At the r2SCAN level, Bi2ZnO6 [P-31m, No. 162] shows a mean Bader charge on bismuth atoms of 2.57 e, a mean Bader charge on zinc atoms of 1.45 e and a mean Bader charge on oxygen atoms of -1.10 e.

At the r2SCAN level, Y2PdPt [P21/m, No. 11] shows a mean Bader charge on yttrium atoms of 1.70 e, a mean Bader charge on palladium atoms of -1.46 e and a mean Bader charge on platinum atoms of -1.94 e.

At the r2SCAN level, Ca2Ni3Zn2 [C2/m, No. 12] shows a mean Bader charge on calcium atoms of 1.30 e, a mean Bader charge on nickel atoms of -0.68 e and a mean Bader charge on zinc atoms of -0.28 e.

At the r2SCAN level, ScMnNiSi2 [I-4m2, No. 119] shows a mean Bader charge on scandium atoms of 1.61 e, a mean Bader charge on manganese atoms of 0.34 e, a mean Bader charge on nickel atoms of -0.55 e and a mean Bader charge on silicon atoms of -0.70 e.

At the r2SCAN level, Y2OSeF2 [P63/m, No. 176] shows a mean Bader charge on yttrium atoms of 2.22 e, a mean Bader charge on oxygen atoms of -1.42 e, a mean Bader charge on selenium atoms of -1.36 e and a mean Bader charge on fluorine atoms of -0.83 e.

At the r2SCAN level, LuBiO3 [Pnma, No. 62] shows a mean Bader charge on lutetium atoms of 2.21 e, a mean Bader charge on bismuth atoms of 1.86 e and a mean Bader charge on oxygen atoms of -1.35 e.

At the r2SCAN level, WRh2Pd4 [C2/m] shows a mean Bader charge on tungsten atoms of 1.18 e, a mean Bader charge on rhodium atoms of -0.23 e and a mean Bader charge on palladium atoms of -0.18 e.

According to r²SCAN+rVV10, CsUTaS6 [P312, No. 149] has a mean Bader charge on cesium atoms of 0.87 e, a mean Bader charge on uranium atoms of 2.18 e, a mean Bader charge on tantalum atoms of 2.23 e and a mean Bader charge on sulfur atoms of -0.88 e.